In3GaSb4 (P-43m) was studied in PBE (remark: doubtful; without LO-TO splitting), where its highest Γ-point phonon frequency equals 182 cm⁻¹.
CdSe (cadmium(II) selenide) (No. 194) was studied in r2SCAN (remark: without LO-TO splitting), where its highest Γ-point phonon frequency equals 163 cm⁻¹.
hexagonal close-packed metallic rhodium (uniaxially strained by +2.4% along [11-20]) was studied in PBE (remark: without LO-TO splitting), where its highest Γ-point phonon frequency equals 238 cm⁻¹.
ordered Ge<sub>0.75</sub>Si<sub>0.25</sub> (No. 12) (uniaxially strained by +1% along [001]) was studied in LDA (remark: without LO-TO splitting), where its highest Γ-point phonon frequency equals 466 cm⁻¹.
PbAl<sub>2</sub>SnO<sub>6</sub> (No. 123) was studied in PET-OMat-S (machine-learned potential) (remark: without LO-TO splitting), where its highest Γ-point phonon frequency equals 809 cm⁻¹.
4H-germanium (applied [1-100]–[11-20] shear of +1.8%) was studied in PET-MAD-S 1.6 (machine-learned potential) (remark: without LO-TO splitting), where its highest Γ-point phonon frequency equals 288 cm⁻¹. When unstrained Ge (diamond, Fd-3m) is measured, the highest zone-centre phonon is 300.7 cm⁻¹ (single crystal, 298 K, Raman scattering).
In<sub>6</sub>ScBN<sub>8</sub> (No. 111) was studied in MACE-MPA-0 (machine-learned potential) (remark: without LO-TO splitting), where its highest Γ-point phonon frequency equals 696 cm⁻¹.
Nb4GeC3 (P-43m) was studied in WC (remark: without LO-TO splitting), where its highest Γ-point phonon frequency equals 655 cm⁻¹.
ordered CaZr<sub>0.5</sub>Ti<sub>0.5</sub>O<sub>3</sub> (No. 225) was studied in MACE-MPA-0 (machine-learned potential) (remark: without LO-TO splitting), where its highest Γ-point phonon frequency equals 860 cm⁻¹.
Within MEAM (force field), L10 iron palladium (No. 123) (at p = 2.5 GPa) (remark: without LO-TO splitting) is found to have a highest Γ-point phonon frequency of 172 cm⁻¹.
BaSr<sub>2</sub>O<sub>3</sub> (No. 164) (-3% strain along [0001], no Poisson relaxation) was studied in RPBE (remark: without LO-TO splitting), where its highest Γ-point phonon frequency equals 416 cm⁻¹.
CoAg<sub>2</sub>Cu (No. 160) was studied in PET-OMat-S (machine-learned potential) (remark: without LO-TO splitting), where its highest Γ-point phonon frequency equals 238 cm⁻¹.